Within HSE06, MgLuCu2 (Fm-3m) is found to have a volume of 17.9 Å³ per atom.
platinum selenide (Pt2Se3) (Cmcm) was studied in rev-vdW-DF2, where its reflectance at 589 nm equals 42.46 %, its extinction coefficient at 589 nm equals 2.031, its refractive index at 193 nm equals 1.548 and its extinction coefficient at 193 nm equals 1.751.
Within MACE-MPA-0 (machine-learned potential), Fe5Pt3 intermetallic (I4/mmm) is found to have a volume of 13.6 Å³ per atom.
Within r2SCAN, cesium niobium oxide (Cs3NbO8) (I-42m) is found to have a shear modulus (Hill average) of 12.13 GPa, a Young's modulus (Hill average) of 32.15 GPa, an elastic constant C11 of 64.73 GPa, an elastic constant C12 of 22.70 GPa and an elastic constant C13 of 15.94 GPa.
Within r2SCAN, C1 N1 Ti2 (P-3m1) (P-3m1 order with 33% unlike pairs) is found to have a density of states within about 0.4 eV of the Fermi level of 0.302 states/eV per atom.
calcium gold zinc antimonide (Ca3Au2Zn2Sb4) (P-3m1) (+2.4% biaxial strain in the (0001) plane) was studied in PET-MAD-S 1.6 (machine-learned potential), where its energy relative to the unstrained cell equals 14.82 meV/atom and its mean in-plane stress, positive in tension equals 3.022 GPa.
Within vdW-DF-cx, CaRhIn intermetallic (Pnma) is found to have a formation energy of -0.54 eV per atom.
ordered ZrS0.2Se1.8 (P3m1) (-3% biaxial strain in the (0001) plane) was studied in HSE06+D3, where its computed smallest direct gap equals 1.543 eV, its energy relative to the unstrained cell equals 21.04 meV/atom and its mean in-plane stress, positive in tension equals -4.633 GPa.
Within HSE06, ordered Cs0.5Na0.5Br (P4/nmm) (+0.75% biaxial strain in the (001) plane) is found to have an electron effective mass of 0.37 electron masses.
Within HSE06, Zr3Bi2Sb (Cmcm) (-1.5% uniaxial strain along [010]) is found to have a computed band gap of 0.00 eV.
As3 Ga5 In1 N3 (Pmm2) was studied in PBEsol, where its transverse speed of sound in a polycrystal equals 3.018 km/s and its elastic Debye temperature equals 388.2 K.
Within MACE-MPA-0 (machine-learned potential), ytterbium yttrium oxide (YbYO4) (Cm) is found to have a bulk modulus of 112 GPa.
Within PET-OMat-S (machine-learned potential), BeHg2Zn2Se5 (R3m) is found to have a bulk modulus of 51 GPa.
Ag2CoSnS4 (I-4) was studied in r2SCAN, where its volume equals 22.5 Å³ per atom.
O12 Pd2 Se1 Sr2 Te1 (C2) was studied in HSE06, where its computed band gap equals 3.47 eV.
Within HSE06, sodium cadmium fluoride (NaCdF3) (R3c) (+1% uniaxial strain along [11-20]) is found to have a volume of 14.7 Å³ per atom.